r2SCAN+rVV10 predicts that a top In atom (originally bonded to 5 O) carrying 3 Cl and 2 CO (the surface has 3 H on its O atoms) on (111)-oriented bixbyite In2O3 with a clean surface (periodic surface cell, 1.78 nm² in area) (remark: a state may be metastable) has an atomic charge of In from Bader analysis of 1.78 e, a sum of the Bader charges of the ligands of -1.90 e, a displacement of the In atom away from the surface of 2.75 Å, a bond length from the In atom to its nearest bonded surface atom of 2.01 Å and a number of bonds anchoring the indium atom to the surface that remain of 1.